Simulation summary

[DFT-LDA] magnesium iodide [P6₃mc, No. 186]: calculated minimum direct band gap = 3.605 eV
[DFT (PBEsol)] gallium phosphide [R3̄m, No. 166], +0.75% biaxial strain in the (0001) plane (remark: doubtful): ε(0) = 14; vs experimental value: unstrained GaP (cubic, F-43m): static permittivity = 11.1
[DFT (PBE)] Co2Ni2SiGe [P-6m2]: atomic volume = 11 Å^3/atom
[PET-MAD-S 1.6 (machine-learned potential)] ordered MgS₀.₈Se₀.₂ [R3m, No. 160]: ΔH_f = -1.6 eV atom⁻¹